First-principles data

LAK on r2SCAN geometries run on InGaZnO₄ in a low-density amorphous state at 5.24 g/cm³, O atom (bonded to 3 In and 1 Zn at 1.99 to 2.40 Å), quenched sample no. 7, free of defects (remark: such values missed their lab check; a learned potential made the glass; the sign means little, as η is near 1) finished: nuclear quadrupole coupling constant C_Q of ¹⁷O = -3.05 MHz